DFT results

SOGGA predicts that WTiO$_4$ (100) in P2$_1$2$_1$2, orthorhombic (11.6 Å film) (remark: doubtful: it includes the strain energy of another functional's geometry) has a surface energy σ of 1.35 J/m2. WC predicts that the (100) surface of Mg5Zr4 in I4/mmm (9.8 Å film) has an E$_{vac}$ − E$_F$ of 2.69 eV.